Computed values

Crystal  Case  Method  Remark  Mixing enthalpy ΔH_mix with respect to Nb2SSe3 and Nb2STe3 in the same 2D structure [meV per atom]
Nb4S2Te5Se  sheet  WC  doubtful: it includes the strain energy of another functional's geometry  -6.180